Q: What does DFT-r2SCAN give for GeSi5C6 (R3) (remark: without LO-TO splitting)?
A: The ω_max(Γ) is 848 cm^-1.

Q: What does PET-OMAD-S (machine-learned potential) give for ZnCd3S2Te2 (Fmm2)?
A: The lowest zone-center optical phonon frequency (negative if imaginary) is 44.80 cm^-1.

Task: estimate the vdW-DF result for delafossite CuAlO2 (R-3m) (+1.5% biaxial strain in the (10-10) plane, other dimensions held).
Answer: computed minimum direct band gap 2.865 eV

Task: estimate the r2SCAN+SOC result for orthorhombic Sn3Ir3Ru3In2Mg (Imm2, #44).
Answer: formation energy per atom -0.17 eV per atom

Q: What does DFT-PBEsol give for Ta3Mo5 (P4mm)?
A: The formation energy per atom is -0.13 eV per atom.

Q: What does r2SCAN0 give for orthorhombic AlGaSbBi (I2_12_12_1, #24)?
A: The atomic volume is 29.9 Å3/atom.

Task: estimate the evGW0@r2SCAN result for tetragonal FeGe2 (P4_2/mnm, #136).
Answer: computed minimum direct band gap 0.870 eV

Task: estimate the r2SCAN+SOC result for orthorhombic CuPd4La (Cmmm, #65).
Answer: density of electronic states g(E) within roughly 0.2 eV on either side of the Fermi level 0.424 states/eV per atom